{"compound": "gas-phase dissociation Ni(MeCp)H⁺ → NiH + MeCp⁺", "method": "ωB97M-V//ωB97X-D3(BJ)", "remark": "not checked against measurements; a ground state's spin is unsure", "dissociation energy at 0 K [eV]": 2.98}
{"compound": "the gas-phase dissociation HfCl3(OSiMe3)⁻ → HfCl3 + OSiMe3⁻", "method": "ωB97M-V//ωB97X-D3(BJ)", "remark": "not checked against measurements", "dissociation energy at 0 K [eV]": 4.01}
{"compound": "gas-phase dissociation SnH2(OMe2)⁺ → SnH(OMe2)⁺ + H", "method": "ωB97M-V//ωB97X-D3(BJ)", "remark": "not checked against measurements", "dissociation energy at 0 K [eV]": 1.40}
{"compound": "gas-phase dissociation SiCpMe3⁺ → SiMe3 + Cp⁺", "method": "ωB97M-V//ωB97X-D3(BJ)", "remark": "not checked against measurements", "dissociation energy at 0 K [eV]": 3.88}
{"compound": "gas-phase dissociation Al(iBu)Cl2⁻ → AlCl2 + iBu⁻", "method": "ωB97M-V//ωB97X-D3(BJ)", "remark": "not checked against measurements", "dissociation energy at 0 K [eV]": 4.18}
{"compound": "gas-phase dissociation AlH(vinyl)⁻ → AlH + C2H3⁻", "method": "ωB97M-V//ωB97X-D3(BJ)", "remark": "not checked against measurements", "dissociation energy at 0 K [eV]": 2.62}
{"compound": "NiOI⁻(g) → NiI(g) + O⁻(g)", "method": "ωB97M-V//ωB97X-D3(BJ)", "remark": "not checked against measurements; unsure, as CCSD(T) disagrees", "dissociation energy at 0 K [eV]": 4.91}
{"compound": "the gas-phase dissociation Ni(PF3)4⁻ → Ni(PF3)3⁻ + PF3", "method": "ωB97M-V//ωB97X-D3(BJ)", "remark": "not checked against measurements", "dissociation energy at 0 K [eV]": 0.40}
{"compound": "RhClBr⁻(g) → RhCl(g) + Br⁻(g)", "method": "ωB97M-V//ωB97X-D3(BJ)", "remark": "not checked against measurements", "dissociation energy at 0 K [eV]": 2.69}
{"compound": "CoClBr⁻(g) → CoCl(g) + Br⁻(g)", "method": "ωB97M-V//ωB97X-D3(BJ)", "remark": "not checked against measurements", "dissociation energy at 0 K [eV]": 2.88}
{"compound": "gas-phase dissociation n-C3F7I⁺ → CF3CFCF2I⁺ (rearranged) + F", "system": "parent molecule: heptafluoro-1-iodopropane", "method": "ωB97M-V//ωB97X-D3(BJ)", "remark": "not checked against measurements", "dissociation energy at 0 K [eV]": 3.20}
{"compound": "gas-phase dissociation Ga(hfac)⁺ → Ga + hfac⁺ (rearranged)", "system": "hfac: hexafluoroacetylacetonato", "method": "ωB97M-V//ωB97X-D3(BJ)", "remark": "not checked against measurements", "dissociation energy at 0 K [eV]": 5.41}
{"compound": "Cl loss from MoF2Cl4⁺ to give MoF2Cl3⁺ in the gas phase", "method": "ωB97M-V//ωB97X-D3(BJ)", "remark": "not checked against measurements", "dissociation energy at 0 K [eV]": 0.46}
{"compound": "gas-phase dissociation Fe(O2CH)2⁻ (rearranged) → Fe(O2CH) + O2CH⁻", "method": "ωB97M-V//ωB97X-D3(BJ)", "remark": "not checked against measurements; a ground state's spin is unsure", "dissociation energy at 0 K [eV]": 2.86}
{"compound": "the gas-phase dissociation CF3CH2CF3⁻ (rearranged) → CF3CH2CF2⁻ + F", "system": "parent molecule: 1,1,1,3,3,3-hexafluoropropane", "method": "ωB97M-V//ωB97X-D3(BJ)", "remark": "not checked against measurements; the ion is at best metastable", "dissociation energy at 0 K [eV]": 3.44}
{"compound": "gas-phase dissociation GaMe2(Me-amd)⁺ → GaMe2 + Me-amd⁺ (rearranged)", "system": "Me-amd: N,N'-dimethylacetamidinato", "method": "ωB97M-V//ωB97X-D3(BJ)", "remark": "not checked against measurements", "dissociation energy at 0 K [eV]": 4.95}